{"compound": "InGaN2", "space_group": "P3m1", "system": "Sc substituting for In, 1 in 9", "method": "PET-OMat-S (machine-learned potential)", "substitutional energy [eV]": -3.5}
{"compound": "Re₂B", "space_group": "I4/mcm", "system": "chromium substituting for rhenium, 1 of 16 replaced", "method": "DFT (r2SCAN)", "remark": "doubtful: it includes the strain energy of another functional's geometry", "substitutional energy [eV]": -0.4}
{"compound": "Pt3S2Se4", "space_group": "P3m1", "system": "Cl substituting for S (site 1 of 2), 1 in 8", "method": "rev-vdW-DF2", "substitutional energy [eV]": 0.4}
{"compound": "ZnHgSeTe", "space_group": "R3m", "system": "copper substituting for mercury, 1 of 7 replaced", "method": "DFT-PBEsol", "remark": "doubtful", "substitutional energy [eV]": 0.5}
{"compound": "Si3CGe2", "space_group": "P3m1", "system": "Sb substituting for Si (next to 1 C), 1 in 12", "method": "DFT (LDA)", "remark": "doubtful: it includes the strain energy of another functional's geometry", "substitutional energy [eV]": 1.6}
{"compound": "Cu₃TeS₃Cl", "space_group": "R3m", "system": "oxygen substituting for chlorine, +0.8% biaxial strain in the (0001) plane, 1/4 doping", "method": "SevenNet-l3i5 (machine-learned potential)", "substitutional energy [eV]": 0.3}
{"compound": "Mg2Hf3O8", "space_group": "P63mc", "system": "In substituting for Mg (4-fold site), 1 in 4", "method": "DFT-PBEsol", "remark": "doubtful", "substitutional energy [eV]": 4.1}
{"compound": "Si3C", "space_group": "R-3m", "system": "S substituting for C, 1 in 8", "method": "PET-OMAD-S (machine-learned potential)", "remark": "doubtful: the cell, or its vacuum, may be too small for this result", "substitutional energy [eV]": -0.2}
{"compound": "In₂PAs", "space_group": "Pmn2₁", "system": "antimony substituting for arsenic, 1 of 8 replaced", "method": "DFT (r2SCAN)", "substitutional energy [eV]": 0.5}
{"compound": "NbTaP₂", "space_group": "Imm2", "system": "zirconium substituting for tantalum, 1 of 9 replaced", "method": "DFT-PBE", "remark": "doubtful: it includes the strain energy of another functional's geometry", "substitutional energy [eV]": -0.5}
{"compound": "NiPtCo", "space_group": "P3m1", "system": "aluminum substituting for platinum, 1 of 9 replaced", "method": "DFT-PBE", "remark": "doubtful", "substitutional energy [eV]": -1.6}
{"compound": "Ba2PCl", "space_group": "R-3m", "system": "S substituting for Cl, 1 in 7", "method": "PET-OMat-S (machine-learned potential)", "substitutional energy [eV]": 1.2}
{"compound": "Zn₅MgO₆", "space_group": "P3m1", "system": "nitrogen substituting for oxygen (site 2 of 6), 1 of 18 replaced", "method": "DFT-PBEsol", "substitutional energy [eV]": 4.4}
{"compound": "α-WSi₂", "system": "molybdenum substituting for tungsten, 1 of 9 replaced", "method": "PET-MAD-S 1.6 (machine-learned potential)", "substitutional energy [eV]": -0.4}
{"compound": "In₂Te₂S", "space_group": "Cm", "system": "cadmium substituting for indium (next to 1 S and 3 Te), 1 of 12 replaced", "method": "DFT-PBE", "substitutional energy [eV]": 0.0}
{"compound": "cubic TiSrO₃", "space_group": "Pm3̄m", "system": "bismuth substituting for titanium, 1 of 8 replaced", "method": "DFT-PBE", "substitutional energy [eV]": 8.8}
{"compound": "AlYO₃", "space_group": "Imma", "system": "hafnium substituting for yttrium, 1 of 8 replaced", "method": "MACE-MPA-0 (machine-learned potential)", "substitutional energy [eV]": 1.2}
{"compound": "ZrTiC2", "space_group": "R-3m", "system": "Mg substituting for Ti, 1 in 7", "method": "PET-OMAD-S (machine-learned potential)", "substitutional energy [eV]": 4.3}
{"compound": "As₃SbSeTe₅", "space_group": "P1", "system": "phosphorus substituting for tellurium (site 4 of 5), 1 of 15 replaced", "method": "DFT-PBEsol", "substitutional energy [eV]": 0.7}
{"compound": "Ge3Si5", "space_group": "Pmm2", "system": "Sb substituting for Ge (site 1 of 3), 1 in 12", "method": "DFT (LDA)", "remark": "doubtful: it includes the strain energy of another functional's geometry", "substitutional energy [eV]": 0.9}
{"compound": "PdNa₂C₂", "space_group": "P3̄m1", "system": "boron substituting for carbon, 1 of 12 replaced", "method": "SevenNet-0 (machine-learned potential)", "substitutional energy [eV]": 0.9}
{"compound": "SnSi₄C₅", "space_group": "Cm", "system": "phosphorus substituting for carbon (site 3 of 5), 1 of 15 replaced", "method": "DFT (LDA)", "remark": "doubtful: it includes the strain energy of another functional's geometry", "substitutional energy [eV]": 2.0}
{"compound": "TlNi₂S₂", "space_group": "I4/mmm", "system": "iron substituting for nickel, 1 of 10 replaced", "method": "MACE-MPA-0 (machine-learned potential)", "substitutional energy [eV]": -0.3}
{"compound": "Cd₄MgO₅", "space_group": "C2/m", "system": "gold substituting for cadmium (site 2 of 2), 1 of 12 replaced", "method": "DFT-PBE", "remark": "doubtful: it includes the strain energy of another functional's geometry", "substitutional energy [eV]": 3.3}